Calculated properties

amorphous SiO2 with 1.4 free OH per nm², one impact of a neutral 50 eV Ar atom, incident at 30° from the normal, on a line that passes 1.65 Å from O 0.6 Å below the top and 1.90 Å from Si 1.2 Å below the top, slab at 0 K, depths below the host's highest atom, negative above it by r²SCAN molecular dynamics (remark: one trajectory, not a mean; a learned potential made the glass) => distance from the projectile to its nearest atom (at 348.5 fs) 3.54 Å